RbY3F10 (Fm-3m) / r2SCAN shifted to the HSE06 gap / energy at which direct absorption first reaches 10 per micrometre 9.78 eV / optical absorption coefficient for vertical transitions at a wavelength of 589 nm 0.00 per μm / ideal solar cell efficiency for a 0.5 μm thick absorber with direct absorption only 0.0 %
Sr2MgGa2 (C2/m) / DFT (r2SCAN) / wavelength of the reflectance dip 500 nm / R_min at the reflectivity dip 51 %
RuBr4 (P2/m) / r2SCAN+rVV10 / Ru-site Vzz 6.34 ×10²¹ V/m² / Ru-site field-gradient asymmetry parameter 0.43 / magnitude of the Ru quadrupole coupling constant 70.5 MHz / highest Ru NQR frequency 20.5 MHz
Th6IrCl15 (Im-3m) / r2SCAN+rVV10 shifted to the HSE06 gap / optical absorption coefficient for vertical transitions at a wavelength of 589 nm 12 per μm / ideal solar cell efficiency for a 0.5 μm thick absorber with direct absorption only 22.4 %
KGe2Cl5 (I4/mcm) / r2SCAN+rVV10 / energy spacing of the two uppermost valence bands 0.05 eV
chalcostibite CuSbS2 / r2SCAN+rVV10 / electron effective mass along [100] 0.49 m0 / electron effective mass along [010] 0.55 m0 / electron m* (∥ c) 0.91 m0
Mn4Co8Ga3Ge (R-3m) / DFT (r2SCAN) / 4p orbital population per Ga atom (occupied states) 2.7 / barycentre of the filled part of the Ga 4p band referenced to the Fermi energy -3.71 eV / 4s orbital population per Ge atom (occupied states) 1.4 / barycentre of the filled part of the Ge 4s band referenced to the Fermi energy -9.92 eV / 4p orbital population per Ge atom (occupied states) 3.2 / barycentre of the filled part of the Ge 4p band referenced to the Fermi energy -4.51 eV
Co2AuAl3 (P4/mmm) / DFT (r2SCAN) / μ_0M_s 0.23 T / degree of spin polarisation at the Fermi energy 18 %
Sc4Os7Ge6 (Im-3m) / DFT (r2SCAN) / Sc-site Vzz 7.13 ×10²¹ V/m² / Sc-site field-gradient asymmetry parameter 0.00 / magnitude of the Sc quadrupole coupling constant 37.9 MHz / highest Sc NQR frequency 8.13 MHz / Ge-site Vzz -3.13 ×10²¹ V/m² / Ge-site field-gradient asymmetry parameter 0.00
Pd3Cu2Au3 (Immm) / DFT (r2SCAN) / density of states at the Fermi level 0.26 per eV per atom
Fe3InSnS2 (R-3m) / DFT (r2SCAN) / unscreened Drude ħω_p 3.09 eV / lowest principal unscreened plasma frequency 1.90 eV / lowest bulk plasmon energy 17.74 eV / solar energy absorption of an opaque layer 51 % / visible light transmittance of a 10 nm film 38 % / hyperbolic spectral bandwidth Δ(ħω) 0.00 eV
Ta6W (R-3) / DFT (r2SCAN) / real part ε1 of the complex permittivity for 633 nm light -1.0 / optical dielectric constant (imaginary part, 633 nm) 11